{"compound": "low-density amorphous InGaZnO4 (4.75 g/cm³)", "system": "O atom (neighbours Ga at 1.79 Å (which has 4 O), Zn at 1.90 Å (4 O), Zn at 1.92 Å (4 O)), defect-free, quenched sample 4, 1 eV broadening, energy scale calibrated to ZnO's measured peak", "method": "r2SCAN with a full core hole", "remark": "not checked against measurements; a learned potential made the glass", "O K-edge XAS peak cross-section (1st of 3 peaks) [Mb]": 0.90, "maximum cross-section σ_max of O K-edge absorption peak 2 of 3 [Mb]": 0.94, "O K-edge XANES intensity at the top of peak 3 of 3 (as a cross section) [Mb]": 0.69}